Computed values

Ge substituting for Ga (site 4 of 6) in Ga3P2As (P3m1) (1 in 18) was studied in DFT-r2SCAN (remark: doubtful), where its total magnetization of the cell equals 0.250 μ_B and its maximum local spin moment equals 0.038 μ_B.
ordered ScP$_{0.5}$Sb$_{0.5}$ (P4/mmm) was studied in DFT-r2SCAN, where its average DOS within approximately ±0.4 eV of the Fermi level equals 0.130 states/eV per atom.
Within BEEF-vdW, the (100) surface of BaAl2Te4 (P4/nbm) (4.2 Å film) (remark: doubtful: it includes the strain energy of another functional's geometry) is found to have an E$_{surf}$ of 0.24 J m-2.
an ordered In$_{1.5}$Ga$_{0.5}$NAs(010) slab (Cm) (d$_{slab}$ = 5.7 Å) was studied in HISS (remark: doubtful: it includes the strain energy of another functional's geometry), where its E$_{surf}$ equals 0.78 J m-2.